Computed values

Zr₅Sn₃ [P6₃/mcm] was studied in r2SCAN, with independent particles, where its film's extinction coefficient k at 193 nm equals 2.40 and its film's refractive index n at 193 nm equals 2.00.
Sr₂NiIr₂ [P4/mbm] was studied in r2SCAN, with independent particles, where its film's extinction coefficient k at 193 nm equals 1.77, its film's refractive index n at 193 nm equals 1.05 and its thickness for an optical density of 3 at 193 nm equals 64 nm.
Within r2SCAN+rVV10, with independent particles, InTe [Fm3̄m] is found to have a film's extinction coefficient k at 193 nm of 1.58 and a film's refractive index n at 193 nm of 1.31.
BiSb₇Te₁₂ [C2/m] was studied in r2SCAN+rVV10 with the gap of HSE06, with independent particles, where its film's extinction coefficient k at 193 nm equals 1.19 and its film's refractive index n at 193 nm equals 1.25.
Within r2SCAN, with independent particles, Ba4Zn3Ga [Pmm2] is found to have a film's extinction coefficient k at 193 nm of 1.25 and a film's refractive index n at 193 nm of 0.67.
Within r2SCAN with the gap of HSE06, with independent particles, Ba₃OsN₃ [P6₃/m] is found to have a film's extinction coefficient k at 193 nm of 1.06 and a film's refractive index n at 193 nm of 1.86.
Within r2SCAN, with independent particles, Y₂MnCo₂ [Immm] is found to have a film's extinction coefficient k at 193 nm of 1.75, a film's refractive index n at 193 nm of 1.08 and a thickness for an optical density of 3 at 193 nm of 64 nm.
Within r2SCAN, with independent particles, LaPd2Ga [Pnma] is found to have a film's extinction coefficient k at 193 nm of 1.85 and a film's refractive index n at 193 nm of 1.31.